Simulation summary

When BaIn₉Ir₂ (space group P6/mmm) (r2SCAN-optimized geometry) is calculated with r2SCAN + Boltzmann transport with a constant mean free path (remark: not checked against measurements), the three-axis average of the transverse orbital MR at a field-mean free path product of 100 T nm is 1.2 %, the three-axis average of the transverse orbital MR at a field-mean free path product of 1000 T nm is 41 %, the three-axis-averaged longitudinal orbital magnetoresistance at Bλ = 100 T·nm is 0.50 % and the three-axis-averaged longitudinal orbital magnetoresistance at Bλ = 1000 T·nm is 17 %.
We ran HSE06 + Boltzmann transport with a constant mean free path on P₄Ru₆Sc (space group P6̄m2) (r2SCAN-optimized geometry) (remark: not checked against measurements) and found that its three-axis average of the transverse orbital MR at a field-mean free path product of 100 T nm is 1.6 %, its three-axis average of the transverse orbital MR at a field-mean free path product of 1000 T nm is 45 %, its three-axis-averaged longitudinal orbital magnetoresistance at Bλ = 100 T·nm is 0.88 % and its three-axis-averaged longitudinal orbital magnetoresistance at Bλ = 1000 T·nm is 24 %.